MgSc₂O [#160] by r2SCAN meta-GGA -> density of states within about 0.2 eV of the Fermi energy 0.733 states/eV per atom, average Fermi velocity 2.863 10⁵ m/s
TiSnS₃Se [#6], at 2 GPa by rVV10 -> density of states within about 0.2 eV of the Fermi energy 0.260 states/eV per atom
TiRuCN [#25] by TM -> density of states within about 0.2 eV of the Fermi energy 0.586 states/eV per atom, average Fermi velocity 2.133 10⁵ m/s
NiAgSn₈ [#21] by HISS -> density of states within about 0.2 eV of the Fermi energy 0.322 states/eV per atom
SiP [P63mc] by HSE06+D3(BJ) -> density of states within about 0.2 eV of the Fermi energy 0.242 states/eV per atom, average Fermi velocity 8.660 10⁵ m/s, energy difference ΔE with respect to the R3̄m phase 199.8 meV/atom
LaIrGaN [#129] by BEEF-vdW -> density of states within about 0.2 eV of the Fermi energy 0.406 states/eV per atom
Co₂AlGe₂ [#164], (0001)-plane biaxial strain: +2% by DFT-LDA -> density of states within about 0.2 eV of the Fermi energy 0.357 states/eV per atom, strain energy 8.836 meV/atom, mean in-plane stress σ_∥ (positive = tensile) 5.203 GPa
Ti₂Nb₂N₃ [#139] by HSE06 hybrid DFT -> density of states within about 0.2 eV of the Fermi energy 0.369 states/eV per atom, polycrystalline shear modulus in the Voigt-Reuss-Hill approximation 165.2 GPa, E_Hill 415.1 GPa, elastic stiffness coefficient c11 548.6 GPa, elastic stiffness coefficient c12 143.0 GPa, elastic stiffness coefficient c13 151.1 GPa